Simulation summary

We ran PBE on In3NSb2 (P3m1, no. 156) and found that its formation energy is 0.2 eV per atom.

We ran PBE on GaAlP2 (R3m, no. 160) (R3m ordering, 25% unlike pairs) and found that its formation energy is -0.5 eV per atom.

When LiScS2 (R-3m) is calculated with PBE, the formation energy is -1.8 eV per atom.

We ran LDA on HfMoO5 (I4mm, no. 107) (remark: doubtful: it includes the strain energy of another functional's geometry) and found that its formation energy is -2.7 eV per atom.

When Na2Pd3Se4 (Fddd, no. 70) is calculated with PBEsol, the formation energy is -0.6 eV per atom.

We ran PBE+U on Gd3ZnGe2 (Pnma, no. 62) and found that its formation energy is -0.7 eV per atom.

When WMn (Pm-3m, no. 221) is calculated with MACE-MPA-0 (machine-learned potential), the formation energy is 0.1 eV per atom.

We ran revPBE on Sr2HfPbO6 (P4/mmm, no. 123) (remark: doubtful: it includes the strain energy of another functional's geometry) and found that its formation energy is -2.3 eV per atom.